Calculated properties

gaseous InMe3(NHMe2), name: (dimethylamine)trimethylindium | CCSD(T)//ωB97X-D3(BJ) (remark: not checked against measurements; the ion is at best metastable) | VDE of the anionic complex of weakly interacting fragments: 1.14 eV
hydrolytic Si–N scission by the acid H₃O⁺(aq) in a SiF₃-NHSiH₃ cluster representing silicon nitride, 1 explicit waters beyond the reactants, c(etchant) = 1 mol/L, associative | PBE0-D3(BJ)/SMD//B3LYP-D4 (remark: this method missed its lab check; with so few waters the barrier may be far off; ωB97M-V's Si-N barriers are far below those from measured etch rates) | ΔG‡(25 °C, largest rise from reactants or any earlier minimum): 55.3 kJ mol⁻¹ | log10 k (Eyring, per bond, k in s⁻¹, 25 °C, 1 M etchant): 3.1
surface reaction SiI₃OH(ad) → SiI₃(ad) + OH(ad) on Si-terminated MoSi₂(101̄1) (hexagonal phase) | harmonic transition-state theory on r²SCAN+rVV10//rev-vdW-DF2 (remark: the same calculation in rev-vdW-DF2 missed its lab check on barriers; the surface itself rearranges) | decadic logarithm of the forward rate coefficient in s⁻¹ at 200 °C: 3.8 | decadic logarithm of the forward rate coefficient in s⁻¹ at 300 °C: 5.3 | decadic logarithm of the forward rate coefficient in s⁻¹ at 400 °C: 6.3 | log10 γ at 300 °C, γ = reaction probability per gas-surface collision: -6.0
unpassivated MgO(100) surface, ligand transfer O* + BBr3 → O-BBr2* + Br*, which hands Br to a top Mg atom (originally bonded to 5 O), simulation cell with a 1.41 nm² cross-section parallel to the surface | r²SCAN+rVV10 (remark: the ligand ends on another atom) | difference in zero-point vibrational energy between the product and the separated reactants: 0.05 eV
4H-silicon carbide (P6₃mc, hexagonal), Se_{C}, 4H polytype, charge 0, on the C site with 4 Si at 1.88 to 1.90 Å, atom: Se with 4 Si at 2.24 to 2.47 Å, part of the defect | r2SCAN | net Bader charge on Se in the ground state: -1.41 e
surface-hydroxylated (0001) α-Al₂O₃ (areal density of bridging OH = 15.3 nm⁻²), In atom (bonded to 3 N, and to O of the surface) of intact adsorbed In(NMe2)3, adsorption density 0.73 nm⁻² | PBEsol ΔSCF on r²SCAN+rVV10 geometries (remark: its lab check passed, but had no case like this; its calibration, in a metal, may not carry over) | In 3d5/2 binding energy (referenced to the vacuum level of the adsorbate-free surface, calibrated to one measured line): 449.02 eV
HCOOH* dissociation into HCO* and OH* on Ru(0001) with 2.9 preadsorbed PF₃ per nm², 1.02 nm² of surface per periodic cell | RPBE//rev-vdW-DF2 (remark: not checked against measurements) | reaction energy for separately adsorbed reactants and products: 0.09 eV
amorphous In-Ga-Zn oxide (In:Ga:Zn = 10:1:1), O atom (bonded to 3 In and 1 Ga; 2.51 Å from the defect) at interstitial H (charge -1; as H on metal; nearest metals In at 1.7 Å, In at 2.0 Å, In at 3.1 Å, In at 3.5 Å and Ga at 3.7 Å) | HSE06 on r²SCAN geometries (remark: such values missed their lab check; a learned potential made the glass; usually not the lowest form at this charge) | oxygen-17 quadrupolar coupling C_Q: 2.45 MHz
Cr-substituted GaN in the layered hexagonal phase, kept flat, with Cr at 8.33% cation-site occupancy, fully relaxed, single Ga₄₄Cr₄N₄₈ SQS | LDA (remark: the same calculation in HSE06 missed its lab check) | calculated band gap (counting any defect levels): 0.00 eV
fragmentation of surface-bound Mo(NH₃)(CO)₆ into surface-bound Mo(NH₃)(CO)₅ and CO on the (001) face of beta-Mo₂N terminated by molybdenum and nitrogen | harmonic transition-state theory on rev-vdW-DF2 (remark: this method missed its lab check on barriers; the path may rise further; only an estimate, as no saddle converged) | decadic logarithm of the forward rate coefficient in s⁻¹ at 200 °C: 12.2 | decadic logarithm of the forward rate coefficient in s⁻¹ at 300 °C: 12.2 | decadic logarithm of the forward rate coefficient in s⁻¹ at 400 °C: 12.2 | log₁₀(k_−1/s⁻¹), reverse step, per site with θ = 1 for each reacting adsorbate, T = 300 °C: -11.6
amorphous gallium zinc oxide with an atomic Ga:Zn ratio of 1:1, Ga atom (bonded to 4 O; 3.48 Å from the defect) at an O vacancy holding one H (charge -1; as H on metal; the missing O was bonded to 2 Ga and 1 Zn; nearest metals Ga at 1.4 Å, Ga at 2.0 Å, Zn at 2.0 Å, Ga at 3.3 Å and Ga at 3.5 Å) | r2SCAN (remark: not checked against measurements; a learned potential made the glass; metals trap two of the electrons; includes a lasting rearrangement of the glass; without the cell's charged background, about 0.2 eV higher per unit of positive charge; with the core hole its sign may differ) | initial-state contribution to the Ga 1s binding energy shift from the average over Ga atoms in the defect-free film: 0.60 eV | initial-state Ga 1s core-level shift (CLS) from the same atom's binding energy in the pristine structure: -0.03 eV
fourth intermediate in the aqueous cleavage of the Si-N bond of SiF3-NHSi(CH3)3 (a cluster model of SiCN) by H3PO4, 3 further explicit waters, etchant at 1 mol/L, associative path; at this point: adduct | ωB97M-V/SMD//B3LYP-D4 | Wiberg bond order between the central Si and the leaving N: 0.47 | partial charge on the central Si from IAO population analysis: 1.92 e | IAO charge on the leaving N: -0.91 e
pentatitanium trisilicide (P6₃/mcm, hexagonal), Clᵢ diffusion, Cl at the maximum of the energy profile for [001] diffusion, neighboring 3 Ti | r2SCAN (remark: rough, from a coarse k-mesh) | relaxation volume: 18.1 Å3
a (001) superlattice of anatase TiO2 and SnO2, 5 and 1 cation planes in turn, stress-free | PBEsol (remark: not checked against measurements) | energy relative to 0.833 anatase TiO2 + 0.167 rutile SnO2: 79.4 meV per formula unit
tungsten-doped cubic SrTiO₃ (space group Pm-3m), 3.7% Ti-site substitution, 6.2×10²⁰ cm⁻³, periodic neutral impurities, r2SCAN lattice of the undoped host, spin-orbit coupling neglected | r2SCAN (remark: the same calculation in HSE06 missed its lab check) | calculated ΔEg (undoped host, same electron density, jellium background): 0.104 eV | optical effective mass of the undoped host with the same number of electrons added in a jellium background: 0.747 mₑ | intraband plasma frequency of the pure host at equal electron doping with a homogeneous neutralizing background: 1.51 eV
NH₂/NH-terminated a-Si₃N₄ (4.3 NH₂ nm⁻², 4.3 NH nm⁻²), etch step (*N)2Si(OH)2 + H2O(g) → (*N)Si(OH)3 + *NH (H2O breaking the Si-N back bond, with a neighbouring group of the surface as the proton's relay; once the site has reacted with 1 H2O), central Si with r(Si–O) = 1.63, 1.66 Å and r(Si–N) = 1.75, 1.79 Å before reaction, scissile bond 1.75 Å, A_cell = 1.16 nm² | r²SCAN+rVV10 (remark: its edge-sharing tetrahedra may be unusually reactive; one patch of a glass that a learned potential made; one site of one small amorphous model; the product has a lower form; the surface is metastable, as it has a lower form) | calculated thin-slab E_gap incl. surface states after reaction and desorption of any volatile product: 4.22 eV
Si-rich a-SiN:H with 13 at.% H (Si₅₂N₅₆H₁₆ model), reaction Si-N + HCl → Si-Cl + H-N of one molecule with one Si-N bond, at one 1.76 Å bond picked for a low product, with the attacked Si bonded to 1 H, 2 N and 1 Si, and the leaving N to 3 Si at angles of 119° and 125° to the bond | r²SCAN+rVV10 (remark: the glass is a bond-switching model; the highest of 2 saddles; leaves out any barrier to the bond's final parting; a higher saddle may lie on the way) | ΔE_ZPE at the TS (vs. free gas + empty glass): 0.15 eV
Si dangling bond (backed by two O and one Si) with Sb in place of the Si near the interface of SiO2 on Si0.75Ge0.25(110) strained to Si, a-SiO₂ side of interface 1, d = 1.4 Å | r2SCAN (remark: one site in one model; shallow levels aren't counted) | defect charge q stable over the whole Si₀.₇₅Ge₀.₂₅ bandgap: 0.00 e
transition-state structure for O diffusing into ZrSi₂(021) (Si termination), axes c < a < b, 1.6 O atoms/nm², between its most stable site on the surface and that up to 2.58 Å deep | rev-vdW-DF2 | perpendicular height of oxygen measured from the outermost atoms of the clean surface: -2.56 angstrom | nearest O–Si separation: 1.68 angstrom | nearest O–Zr separation: 2.07 angstrom | QTAIM charge of O: -1.58 e
amorphous indium gallium oxide with an atomic In:Ga ratio of 1:2, O atom (bonded to 3 Ga; to 2 Ga without the defect; 2.98 Å from the defect) at interstitial H (charge -1; as H on metal; nearest metals Ga at 1.6 Å, In at 2.5 Å, Ga at 2.7 Å, Ga at 2.8 Å and In at 3.5 Å) | r2SCAN (remark: not checked against measurements; a learned potential made the glass; usually not the lowest form at this charge; includes a lasting rearrangement of the glass; without the cell's charged background, about 0.2 eV higher per unit of positive charge; with the core hole its sign may differ) | initial-state contribution to the O 1s binding energy shift from the average over O atoms in the defect-free film: -0.37 eV | initial-state O 1s core-level shift (CLS) from the same atom's binding energy in the pristine structure: 0.10 eV
isolated Mg adatom on Al(110) | r²SCAN+rVV10 | ΔE for adatom–surface atom exchange: -0.326 eV
reaction of WOCl₄ with CH₃CH₂OH to form WO(CH₃CH₂O)Cl₃ and HCl in the gas phase | ωB97X-D3(BJ) | d(W-Cl) for the reacting bond of reactant 1: 2.28 angstrom | Mayer bond order (MBO) of the reactive W–Cl bond in the first reactant: 1.10 | Hirshfeld charge of W in the first reactant: 0.69 e | length of the reacting H–O bond in the second reactant: 0.96 angstrom | H–O Mayer bond order in the second reactant (reacting bond): 0.98
amorphous indium zinc oxide with an atomic In:Zn ratio of 5:1, O atom (bonded to 4 In; 2.96 Å from the defect) at interstitial H (charge -1; as H on metal; nearest metals In at 1.9 Å, In at 2.0 Å, In at 2.9 Å, In at 3.1 Å and In at 3.3 Å) | LAK on r²SCAN geometries (remark: such values missed their lab check; a learned potential made the glass; usually not the lowest form at this charge; includes a lasting rearrangement of the glass; the sign means little, as η is near 1) | oxygen-17 quadrupolar coupling C_Q: -1.33 MHz
rearranged OH-bearing amorphous InGaZnO₄ surface at an adsorbed HCl coverage of 5.2 nm⁻², simulation cell with a 1.16 nm² cross-section parallel to the surface | r²SCAN+rVV10 (remark: a rebuilt layer, which a real surface needn't reach; from a provisional projection; one patch of a glass that a learned potential made) | mean ICOHP per Cl–Zn bond, added Cl with 1 Zn neighbours: -2.36 eV | mean ICOBI per Cl–Zn bond, added Cl with 1 Zn neighbours: 0.35
zinc blende Al0.67Sc0.33N with Ca on 8.33% of the cation sites and Hf on 8.33% of the cation sites, stress-free, one quasi-random Al24Sc16Hf4Ca4N48 cell | PBEsol (remark: not checked against measurements) | a: 4.645 angstrom
cubic Sc2O3 (Ia-3), Al on Sc's site next to F on O's site, in its lowest form at each charge | HSE06 (remark: not checked against measurements) | defect relaxation volume in charge state -1 at EF = E_VBM: -2.5 Å3 | V_rel (q = -1, EF = CBM): -3.8 Å3 | lower bound over defect orientations of the formation energy change per unit tensile biaxial strain in the (001) plane, charge -1, Fermi level at VBM: 12 meV/% | biaxial strain coefficient of the defect formation energy ((001) plane, tensile positive), highest value over all orientations, charge state -1, Fermi energy at the valence-band edge: 46 meV/% | strain derivative of the defect formation energy for uniaxial stress along [110] (tensile strain positive), charge state -1, EF at the VBM, minimum over defect orientations: -14 meV/% | maximum strain derivative of the defect formation energy over orientations, uniaxial tension along [110], charge state -1, Fermi level at the VBM: 46 meV/%
amorphous indium zinc oxide with an atomic In:Zn ratio of 1:5, Zn atom (bonded to 4 O at 1.89 to 2.06 Å), defect-free, melt-quenched sample 4 | r²SCAN with semicore states (remark: such values missed their lab check; a learned potential made the glass) | QCC C_Q for Zn-67: 32.5 MHz
breaking of the Si–O bond (Si(OH)₂-O in ring Si(OH)₂O(SiH₂O)₃, cluster model of SiO₂) by the H₂PO₄⁻ anion in aqueous solution, with 3 extra explicit water molecules and 1 M etchant, via an associative route | PBE0-D3(BJ)/SMD//B3LYP-D4 (remark: this method missed its lab check; the change with temperature is unreliable) | log10 k (Eyring, per bond, k in s⁻¹, 80 °C, 1 M etchant): 1.0 | log10 k (Eyring, per bond, k in s⁻¹, 160 °C, 1 M etchant): 1.2
TiAlN2 (I41/amd), S trapped at a vacancy of Ti, S next to 2 N, one Al atom moved from its own site to a site of Ti | r2SCAN | partial charge on sulfur from Bader analysis: -0.17 e | S Bader volume: 13.5 Å3
N vacancy close to the SiO₂/Al₀.₂₅Ga₀.₇₅N interface for the two polar orientations of Al₀.₂₅Ga₀.₇₅N, in Al₀.₂₅Ga₀.₇₅N, 5.9 Å from interface 2 (Al₀.₂₅Ga₀.₇₅N (0001̄), N face, against SiO₂), 2 Al + 2 Ga neighbours | HISS (remark: one site in one model; shallow levels aren't counted) | preferred charge state in the p-type limit (Fermi level at the Al₀.₂₅Ga₀.₇₅N VBM): 3 e | charge state with the lowest formation energy for EF at the CBM of Al₀.₂₅Ga₀.₇₅N: -1 e
monoclinic gallium oxide, Fe_{Ga}, charge -1, spin 2, on the Ga site with 6 O at a mean 2.00 Å, about Cs symmetry, nucleus: O with 2 Ga at 1.81 Å and 1 Fe at 2.01 Å, 2.01 Å from the atom with the most spin | HSE06 | PAW-sphere p spin population of the atom: 0.029 electrons
monoclinic zirconia, Hf_{Zr}-Oᵢ complex, charge -2, atom: Hf with 7 O at 2.04 to 2.33 Å, part of the defect | r²SCAN ΔSCF (remark: such values missed their lab check, which had only other elements; the frozen core may make Hf's shifts 10 to 20% too large) | ΔEB(Hf 4f) relative to Hf_Zr (q = 0): -0.36 eV | initial-state contribution to the Hf 4f core-level shift relative to substitutional Hf on the Zr site in charge state 0: -0.33 eV | final-state relaxation contribution to the Hf 4f BE shift (reference: Hf on the Zr sublattice at charge 0): -0.03 eV